Simulation summary

RPBE ΔSCF on r²SCAN+rVV10 geometries gives a surface Mo atom (bonded to 10 Mo, and to C and Al of the adsorbate; 0.1 Å above the adsorbate-free surface's top heavy atom) beside intact adsorbed AlHMe2 on bare Mo(110) (coverage 0.89 per nm²) (remark: its lab check passed, but had no case like this; partly dissociated, with a bond stretched by over 18%; at best metastable, as a reacted form is lower) a Mo 3d5/2 binding energy (referenced to the Fermi level, calibrated to one measured line) of 227.64 eV and a Mo 3d5/2 CLS relative to the substrate component of -0.25 eV.

PBEsol ΔSCF on r²SCAN geometries predicts that a Mo atom (bonded to 1 O at 2.08 Å, 1 H at 2.13 Å and 6 Mo at 2.58 to 3.20 Å; bonded to the added H; in the electrode's outer plane) at H on O's site (1.0 Å outside the electrode's outer plane) in a stack of amorphous Al2O3 film with Mo(110) top and bottom electrodes and 6.2 × 10¹⁴ cm⁻² of extra oxygen (remark: atoms' shifts narrowly missed their lab check; one small model of the interface; the stack has a lower, rebuilt form) has a Mo 3d5/2 BE (vs. E_F, calibrated to one measured line) of 228.15 eV, a shift in the molybdenum 3d binding energy from its average in the interior of the electrode in the structure without the defect of 0.02 eV, a ΔE_init(Mo 3d) relative to the mean binding energy inside the electrode of the defect-free cell of 0.09 eV and a Mo 3d final-state shift vs. the mean peak position in the electrode interior in the absence of the defect of -0.07 eV.

HSE06 ΔSCF on r²SCAN+rVV10 geometries predicts that a Mo atom (in Cl2Mo; bonded to 2 Cl, and to 3 O of the surface) of the adsorbed product of the step O-H* + (O)2MoCl3* → (O)3MoCl2* + HCl (earlier: MoCl5 binds at O-H and loses Cl as HCl, then the grafted group loses Cl as HCl to another O-H) on amorphous SiO2 with 4.1 OH per nm² (coverage 0.69 per nm²) (remark: its lab check passed, but had no case like this; one small patch, and a learned potential made the glass; the surface is metastable, as it has a lower form; its calibration, in a metal, may not carry over; the product may have lower forms; about the mean of a spin-split line; functionals disagree widely; less sure for a transition metal in a compound) has a Mo 3d5/2 binding energy (referenced to the vacuum level of the adsorbate-free surface, calibrated to one measured line) of 239.22 eV.